DFT results

According to HSE06, BeZn2 (I4/mmm, tetragonal) has an average DOS within approximately ±0.2 eV of the Fermi level of 0.213 states/eV per atom.